r2SCAN+rVV10 predicts that In and Lu co-doped wurtzite AlN (8.33% and 8.33% of cation sites, respectively) (zero stress, one Al40In4Lu4N48 special quasirandom structure (SQS), single-domain) (remark: this method missed its lab check) has a piezoelectric constant d33 of 6.7 pm/V, a piezoelectric constant d31 of -2.8 pm/V, a piezoelectric constant d15 of -3.3 pm/V and a piezoelectric constant d33,f of a clamped film (along c) of 4.75 pm/V.
DFT (PBEsol) gives polar orthorhombic ZrO2 whose cation sites are 6.25% Ga and 6.25% Sc, with 3.12% of the O sites vacant to compensate (no applied stress, random alloy modelled by one Zr28Ga2Sc2O62 SQS, single-domain, axis convention: 1 the longest axis, 3 parallel to P on the fluorite-referenced branch) (remark: not checked against measurements; the polar phase is strongly distorted; uncertain, as one strain is very soft; functionals disagree widely) a piezoelectric constant d33 of -4.5 pm/V.
DFT (PBEsol) predicts that wurtzite Zn0.67Mg0.33O with La on 8.33% of the cation sites and compensating vacancies on 4.17% of the cation sites (stress-free, one quasi-random Zn26Mg16La4O48 cell, single domain) (remark: the same calculation in r2SCAN+rVV10 missed its lab check) has a piezoelectric constant d33 of 21.8 pm/V, a piezoelectric constant d31 of -9.3 pm/V, a piezoelectric constant d15 of -25.8 pm/V and a piezoelectric constant d33,f of a clamped film (along c) of 11.79 pm/V.
DFT (PBEsol) gives wurtzite ZnO with Li on 16.7% of the cation sites and Sc on 16.7% of the cation sites (stress-free, one quasi-random Zn32Li8Sc8O48 cell, single domain) (remark: the same calculation in r2SCAN+rVV10 missed its lab check) a piezoelectric constant d33 of 47.0 pm/V, a piezoelectric constant d31 of -17.7 pm/V, a piezoelectric constant d15 of -10.0 pm/V and a piezoelectric constant d33,f of a clamped film (along c) of 20.08 pm/V.
DFT (r2SCAN) predicts that Ca and Hf co-doped wurtzite GaN (12.5% and 12.5% of cation sites, respectively) (zero stress, one Ga36Ca6Hf6N48 special quasirandom structure (SQS), single-domain) (remark: the same calculation in r2SCAN+rVV10 missed its lab check) has a piezoelectric constant d33 of 7.9 pm/V, a piezoelectric constant d31 of -3.3 pm/V, a piezoelectric constant d15 of -3.3 pm/V and a piezoelectric constant d33,f of a clamped film (along c) of 5.11 pm/V.
DFT (r2SCAN) predicts that Ca and Zr co-doped wurtzite GaN (4.17% and 4.17% of cation sites, respectively) (zero stress, one Ga44Ca2Zr2N48 special quasirandom structure (SQS), single-domain) (remark: the same calculation in r2SCAN+rVV10 missed its lab check) has a piezoelectric constant d33 of 3.9 pm/V, a piezoelectric constant d31 of -1.8 pm/V, a piezoelectric constant d15 of -3.3 pm/V and a piezoelectric constant d33,f of a clamped film (along c) of 2.82 pm/V.
hybrid DFT (HSE06) gives wurtzite AlN:Si with 18.8% cation-site substitution and 6.25% of cation sites vacant for charge compensation (zero stress, one Al36Si9N48 special quasirandom structure (SQS), single-domain) (remark: the same calculation in r2SCAN+rVV10 missed its lab check) a piezoelectric constant d33 of 5.7 pm/V, a piezoelectric constant d31 of -2.3 pm/V, a piezoelectric constant d15 of -2.6 pm/V and a piezoelectric constant d33,f of a clamped film (along c) of 4.38 pm/V.
DFT (r2SCAN) predicts that wurtzite AlN with B on 20.8% of the cation sites (stress-free, one quasi-random Al38B10N48 cell, single domain) (remark: the same calculation in r2SCAN+rVV10 missed its lab check) has a piezoelectric constant d33 of 2.8 pm/V, a piezoelectric constant d31 of -1.1 pm/V, a piezoelectric constant d15 of -0.7 pm/V and a piezoelectric constant d33,f of a clamped film (along c) of 2.12 pm/V.
r2SCAN+rVV10 predicts that vacancy-compensated Ba-doped Pca2₁ HfO2, Ba on 6.25% of cation sites and vacancies on 3.12% of O sites (no applied stress, random alloy modelled by one Hf30Ba2O62 SQS, single-domain, axis convention: 1 the longest axis, 3 parallel to P on the fluorite-referenced branch) (remark: not checked against measurements) has a piezoelectric constant d33 of -2.4 pm/V, a piezoelectric constant d31 of -2.4 pm/V, a piezoelectric constant d32 of -3.7 pm/V, a piezoelectric constant d15 of -3.9 pm/V, a piezoelectric constant d24 of 4.6 pm/V and a piezoelectric constant d33,f of a clamped film (along c) of -4.29 pm/V.
DFT (PBEsol) gives Mg and Ti co-doped wurtzite GaN (4.17% and 4.17% of cation sites, respectively) (zero stress, one Ga44Mg2Ti2N48 special quasirandom structure (SQS), single-domain) (remark: the same calculation in r2SCAN+rVV10 missed its lab check) a piezoelectric constant d33 of 3.2 pm/V, a piezoelectric constant d31 of -1.6 pm/V, a piezoelectric constant d15 of -3.2 pm/V and a piezoelectric constant d33,f of a clamped film (along c) of 2.32 pm/V.
DFT (r2SCAN) predicts that wurtzite AlN with Mg on 4.17% of the cation sites and Hf on 4.17% of the cation sites (stress-free, one quasi-random Al44Mg2Hf2N48 cell, single domain) (remark: the same calculation in r2SCAN+rVV10 missed its lab check) has a piezoelectric constant d33 of 6.5 pm/V, a piezoelectric constant d31 of -2.6 pm/V, a piezoelectric constant d15 of -2.6 pm/V and a piezoelectric constant d33,f of a clamped film (along c) of 4.82 pm/V.
hybrid DFT (HSE06) predicts that vacancy-compensated Bi-doped Pca2₁ HfO2, Bi on 6.25% of cation sites and vacancies on 1.56% of O sites (no applied stress, random alloy modelled by one Hf30Bi2O63 SQS, single-domain, axis convention: 1 the longest axis, 3 parallel to P on the fluorite-referenced branch) (remark: not checked against measurements) has a piezoelectric constant d33 of -1.5 pm/V, a piezoelectric constant d31 of -5.1 pm/V, a piezoelectric constant d32 of -1.8 pm/V, a piezoelectric constant d15 of -5.1 pm/V, a piezoelectric constant d24 of 5.1 pm/V and a piezoelectric constant d33,f of a clamped film (along c) of -3.32 pm/V.
DFT (LDA) gives vacancy-compensated Gd-doped Pca2₁ HfO2, Gd on 6.25% of cation sites and vacancies on 1.56% of O sites (no applied stress, random alloy modelled by one Hf30Gd2O63 SQS, single-domain, axis convention: 1 the longest axis, 3 parallel to P on the fluorite-referenced branch) (remark: not checked against measurements) a piezoelectric constant d33 of -2.8 pm/V, a piezoelectric constant d31 of -0.9 pm/V, a piezoelectric constant d32 of -2.1 pm/V, a piezoelectric constant d15 of -1.3 pm/V, a piezoelectric constant d24 of 7.6 pm/V and a piezoelectric constant d33,f of a clamped film (along c) of -3.86 pm/V.
hybrid DFT (HSE06) gives wurtzite GaN with Mg on 25% of the cation sites and Ti on 25% of the cation sites (stress-free, one quasi-random Ga24Mg12Ti12N48 cell, single domain) (remark: the same calculation in r2SCAN+rVV10 missed its lab check) a piezoelectric constant d33 of 7.9 pm/V, a piezoelectric constant d31 of -3.1 pm/V, a piezoelectric constant d15 of -2.3 pm/V and a piezoelectric constant d33,f of a clamped film (along c) of 5.11 pm/V.
hybrid DFT (HSE06) gives polar orthorhombic Hf0.5Zr0.5O2 whose cation sites are 6.25% Y and 3.12% Ti, with 1.56% of the O sites vacant to compensate (no applied stress, random alloy modelled by one Zr15Hf14Y2TiO63 SQS, single-domain, axis convention: 1 the longest axis, 3 parallel to P on the fluorite-referenced branch) (remark: not checked against measurements) a piezoelectric constant d33 of -1.9 pm/V, a piezoelectric constant d31 of -8.5 pm/V, a piezoelectric constant d32 of -2.1 pm/V, a piezoelectric constant d15 of -5.7 pm/V, a piezoelectric constant d24 of 6.6 pm/V and a piezoelectric constant d33,f of a clamped film (along c) of -4.23 pm/V.
hybrid DFT (HSE06) predicts that AlN (wurtzite), B content 25% of cation sites (zero stress, one Al36B12N48 special quasirandom structure (SQS), single-domain) (remark: the same calculation in r2SCAN+rVV10 missed its lab check) has a piezoelectric constant d33 of 3.9 pm/V, a piezoelectric constant d31 of -1.9 pm/V, a piezoelectric constant d15 of -1.3 pm/V and a piezoelectric constant d33,f of a clamped film (along c) of 2.83 pm/V.
DFT (PBEsol) gives polar orthorhombic HfO2 whose cation sites are 6.25% Gd and 3.12% Si, with 1.56% of the O sites vacant to compensate (no applied stress, random alloy modelled by one Hf29Gd2SiO63 SQS, single-domain, axis convention: 1 the longest axis, 3 parallel to P on the fluorite-referenced branch) (remark: not checked against measurements) a piezoelectric constant d33 of -1.1 pm/V, a piezoelectric constant d31 of -1.0 pm/V, a piezoelectric constant d32 of -1.8 pm/V, a piezoelectric constant d15 of 1.4 pm/V, a piezoelectric constant d24 of 11.2 pm/V and a piezoelectric constant d33,f of a clamped film (along c) of -1.97 pm/V.
DFT (LDA) predicts that wurtzite AlN:Si with 12.5% cation-site substitution and 4.17% of cation sites vacant for charge compensation (zero stress, one Al40Si6N48 special quasirandom structure (SQS), single-domain) (remark: the same calculation in r2SCAN+rVV10 missed its lab check) has a piezoelectric constant d33 of 6.3 pm/V, a piezoelectric constant d31 of -2.5 pm/V, a piezoelectric constant d15 of -3.3 pm/V and a piezoelectric constant d33,f of a clamped film (along c) of 4.81 pm/V.
hybrid DFT (HSE06) gives cation-codoped polar orthorhombic ZrO2 containing Gd (3.12% of cation sites) and Nb (3.12% of cation sites) (no applied stress, random alloy modelled by one Zr30GdNbO64 SQS, single-domain, axis convention: 1 the longest axis, 3 parallel to P on the fluorite-referenced branch) (remark: not checked against measurements) a piezoelectric constant d33 of -1.7 pm/V, a piezoelectric constant d31 of -5.5 pm/V, a piezoelectric constant d32 of -2.5 pm/V, a piezoelectric constant d15 of -4.5 pm/V, a piezoelectric constant d24 of 7.8 pm/V and a piezoelectric constant d33,f of a clamped film (along c) of -3.88 pm/V.
hybrid DFT (HSE06) gives wurtzite Al0.67Sc0.33N in which Zn replaces 4.17% of the cations and O replaces 4.17% of the anions (zero stress, one Al30Sc16Zn2N46O2 special quasirandom structure (SQS), single-domain) (remark: the same calculation in r2SCAN+rVV10 missed its lab check) a piezoelectric constant d33 of 29.5 pm/V, a piezoelectric constant d31 of -10.0 pm/V, a piezoelectric constant d15 of -2.1 pm/V and a piezoelectric constant d33,f of a clamped film (along c) of 15.51 pm/V.
DFT (PBEsol) gives wurtzite-type AlN with lanthanum on 8.33% of the cation sites, filling adjoining basal planes sequentially (fully relaxed Al44La4N48 supercell, single-domain) (remark: the same calculation in r2SCAN+rVV10 missed its lab check) a piezoelectric constant d33 of 8.0 pm/V, a piezoelectric constant d31 of -3.3 pm/V, a piezoelectric constant d15 of -6.5 pm/V and a piezoelectric constant d33,f of a clamped film (along c) of 5.63 pm/V.
r2SCAN+rVV10 gives wurtzite AlN with Sr on 4.17% of the cation sites and Ti on 4.17% of the cation sites (stress-free, one quasi-random Al44Sr2Ti2N48 cell, single domain) (remark: this method missed its lab check) a piezoelectric constant d33 of 6.6 pm/V, a piezoelectric constant d31 of -2.5 pm/V, a piezoelectric constant d15 of -3.1 pm/V and a piezoelectric constant d33,f of a clamped film (along c) of 4.89 pm/V.
DFT (PBEsol) gives vacancy-compensated Mn-doped Pca2₁ ZrO2, Mn on 9.38% of cation sites and vacancies on 4.69% of O sites (no applied stress, random alloy modelled by one Zr29Mn3O61 SQS, single-domain, axis convention: 1 the longest axis, 3 parallel to P on the fluorite-referenced branch) (remark: not checked against measurements; a more distorted form of the stress-free polar phase is lower) a piezoelectric constant d33 of -1.2 pm/V, a piezoelectric constant d31 of 1.2 pm/V, a piezoelectric constant d32 of -2.8 pm/V, a piezoelectric constant d15 of 2.7 pm/V, a piezoelectric constant d24 of 15.0 pm/V and a piezoelectric constant d33,f of a clamped film (along c) of -1.88 pm/V.
r2SCAN+rVV10 gives polar orthorhombic (Pca21) HfO2 with Ta on 12.5% of the cation sites and compensating vacancies on 3.12% of the cation sites (stress-free, one quasi-random Hf27Ta4O64 cell, single domain, axis 1 the long one and 3 along the polarization as counted from fluorite) (remark: not checked against measurements) a piezoelectric constant d33 of -2.4 pm/V, a piezoelectric constant d31 of -3.5 pm/V, a piezoelectric constant d32 of -3.0 pm/V, a piezoelectric constant d15 of -2.2 pm/V, a piezoelectric constant d24 of 5.3 pm/V and a piezoelectric constant d33,f of a clamped film (along c) of -4.28 pm/V.